Computed values

Q: What does r2SCAN+rVV10 give for Zn on the Ga site (next to 1 P and 3 Sb) in InGa3P3Sb [P3m1] (1 in every 12 substituted) (remark: doubtful: the moment doesn't fit the electron count, so bands are partly filled on this k-mesh)?
A: The net spin moment of the cell is 0.556 μB and the largest spin moment on one atom is 0.069 μB.

Q: What does PBEsol give for a (010) slab of cadmium zinc telluride Cd4ZnTe5 [Cm] (9.0 Å thin film)?
A: The ionization potential is 5.27 eV.

Task: estimate the PBEsol result for the (10-10) surface of Co2Ni2Cu [P-3m1] (6.4 Å film).
Answer: density of states within about 0.2 eV of the Fermi level 1.192 states/eV per atom, spin polarisation near the Fermi level -71.62 % and largest spin moment on one atom 1.927 μB

Task: estimate the PBEsol result for Ni on the vanadium site in L10 VIr (1 in every 16 substituted) (remark: doubtful).
Answer: net spin moment of the cell 1.845 μB

Task: estimate the PBEsol result for a neutral vacancy on the Ni sublattice in Ni4AuAl3 intermetallic [P4/mmm] (32-atom supercell, elemental reference states).
Answer: defect formation energy 0.97 eV

Q: What does PBEsol give for a (11-20) slab of CaMgAu2 intermetallic [R-3m] (4.7 Å thin film)?
A: The computed band gap is 0.00 eV.

Task: estimate the PBEsol result for a neutral Co-on-Hf antisite (next to 4 Co and 4 Fe) in Hf3FeCo2 intermetallic [P-3m1] (36-atom supercell, elemental reference states).
Answer: defect formation energy 1.49 eV

Q: What does r²SCAN give for Co3Al [Fm-3m]?
A: The density of states within about 0.4 eV of the Fermi level is 0.784 states/eV per atom, the spin polarisation near the Fermi level is -59.88 % and the largest spin moment on one atom is 2.074 μB.

Task: estimate the PBEsol result for the manganese carbide Mn3C [Pnma].
Answer: volume 8.8 Å³ per atom

Q: What does HISS give for MgY2Ag [Fm-3m]?
A: The density of states within about 0.4 eV of the Fermi level is 0.649 states/eV per atom.

Q: What does r²SCAN give for Hg on the Zn site (next to 8 Pt and 4 Zn) in Pt5Zn3 intermetallic [Cmmm] (doped with 8.33% mercury)?
A: The lattice constant a is 7.450 Å, the lattice constant b is 7.951 Å, the lattice constant c is 3.983 Å, the mean distance from the doped site to its 12 nearest neighbours is 2.821 Å and the change in volume per atom is 1.606 %.

Q: What does r2SCAN+SOC give for Ca on the vanadium site in B2 VRu [Pm-3m] (1 in every 16 substituted)?
A: The substitution energy is 1.56 eV.

Q: What does PBEsol give for HfCoNiIn [F-43m]?
A: The elastic Debye temperature is 318.2 K.

Task: estimate the LDA+U result for O substituting for F (site 1 of 3) in NiBiF5 [C2/c] (1 in 20) (remark: not the ground state).
Answer: computed widest gap near the Fermi level 2.076 eV and computed gap between filled and empty levels 0.374 eV

Task: estimate the r2SCAN+D3(BJ) result for a sheet of Hf2ZrV2Se10 [C2/m] (2 layers).
Answer: computed band gap 0.00 eV

Task: estimate the PBEsol result for Fe on the Co site in niobium cobalt silicide NbCoSi [F-43m] (1 in every 16 substituted) (remark: doubtful).
Answer: net spin moment of the cell 0.093 μB and largest spin moment on one atom 0.048 μB

Task: estimate the PBEsol+SOC result for the (311) surface of Po [Pm-3m] (8.0 Å film) (remark: doubtful: it includes the strain energy of another functional's geometry).
Answer: surface energy 0.33 J/m²

Q: What does HSE06 give for a (100) slab of potassium europium palladium oxide KEuPdO3 [C2/m] (6.3 Å thin film)?
A: The largest spin moment on one atom is 6.032 μB.

Task: estimate the r²SCAN result for the (001) surface of BiO2 [C2/c] (14.6 Å film).
Answer: work function 6.65 eV

Q: What does PBEsol give for La3Cu4In4 intermetallic [I-43m]?
A: The energy of formation is -0.31 eV per atom.

Q: What does r2SCAN+rVV10 give for the (100) surface of Sr2IrNiO6 [I4/m] (8.2 Å film)?
A: The density of states within about 0.2 eV of the Fermi level is 0.247 states/eV per atom, the spin polarisation near the Fermi level is -4.72 % and the largest spin moment on one atom is 1.615 μB.

Q: What does LDA give for a neutral C interstitial in Y5CN4 [R-3m] (30-atom cell)?
A: The density of states within about 0.4 eV of the Fermi level is 0.115 states/eV per atom.

Task: estimate the PBEsol result for Bi substituting for Al (next to 5 Al and 6 Cu) in eta2-AlCu [C2/m] (1 in 15).
Answer: substitution energy 1.88 eV

Q: What does HSE06 give for a neutral As-on-P antisite (site 1 of 6) in In7P6As [P1] (28-atom cell)?
A: The computed widest gap near the Fermi level is 1.302 eV and the computed gap between filled and empty levels is 1.302 eV.